DFT results

When Al/Ir-terminated IrAl(110) with adsorbed PF3 is calculated with detailed balance with unit sticking on RPBE//rev-vdW-DF2 (remark: the same calculation in rev-vdW-DF2 missed its lab check on binding energies), the log10 of the desorption rate constant in s⁻¹ at 200 °C is 2.5, the log10 of the desorption rate constant in s⁻¹ at 300 °C is 4.9 and the log10 of the desorption rate constant in s⁻¹ at 400 °C is 6.6.
We ran CCSD(T)//ωB97X-D3(BJ) on the reaction Si(CF3)Cl(g) + e⁻ → Si(CF3)⁻(g) + Cl(g) (remark: not checked against measurements) and found that its 0 K thermochemical threshold energy is 2.55 eV.